DFT results

1. Al7Ba2Mg [P-4m2]: r²SCAN unscreened plasma energy of free electrons 3.31 eV, least unscreened plasma energy over polarisations 1.46 eV, lowest plasmon 11.69 eV, sunlight absorbed by an opaque piece 41 %, daylight through a 10 nm film 15 %, width of hyperbolic range 0.00 eV
2. B6Ho [Pm-3m]: r²SCAN unscreened plasma energy of free electrons 5.97 eV, lowest plasmon 1.95 eV, width of clear window above plasmon 0.26 eV, sunlight absorbed by an opaque piece 40 %, daylight through a 10 nm film 82 %, mean interband ε2 from 800 to 2500 nm 1.6
3. ZrNiAl-type AlErPd: r²SCAN unscreened plasma energy of free electrons 4.49 eV, least unscreened plasma energy over polarisations 3.73 eV, lowest plasmon 14.89 eV, plasmonic quality −ε1/ε2 at 633 nm 0.04, sunlight absorbed by an opaque piece 40 %, daylight through a 10 nm film 32 %
4. Ni7Sn [Fm-3m]: r²SCAN unscreened plasma energy of free electrons 3.90 eV, lowest plasmon 16.10 eV, plasmonic quality −ε1/ε2 at 633 nm 0.44, sunlight absorbed by an opaque piece 31 %, daylight through a 10 nm film 24 %, mean interband ε2 from 800 to 2500 nm 63
5. AuBe5-type Cu5Gd: r²SCAN unscreened plasma energy of free electrons 2.98 eV, least unscreened plasma energy over polarisations 2.89 eV, lowest plasmon 9.95 eV, plasmonic quality −ε1/ε2 at 633 nm 0.19, sunlight absorbed by an opaque piece 37 %, daylight through a 10 nm film 25 %
6. CoMn6Ni [P4/mmm]: r²SCAN unscreened plasma energy of free electrons 3.25 eV, lowest plasmon 13.02 eV, sunlight absorbed by an opaque piece 41 %, daylight through a 10 nm film 14 %, mean interband ε2 from 800 to 2500 nm 27
7. MgRuTh2Tl [P21/m]: r²SCAN unscreened plasma energy of free electrons 2.74 eV, least unscreened plasma energy over polarisations 1.88 eV, lowest plasmon 12.90 eV, plasmonic quality −ε1/ε2 at 633 nm 0.12, sunlight absorbed by an opaque piece 39 %, daylight through a 10 nm film 20 %
8. Cr2MnO8V [Cmmm]: r²SCAN+U unscreened plasma energy of free electrons 1.79 eV, least unscreened plasma energy over polarisations 1.49 eV, lowest plasmon 11.54 eV, sunlight absorbed by an opaque piece 72 %, daylight through a 10 nm film 66 %, width of hyperbolic range 0.00 eV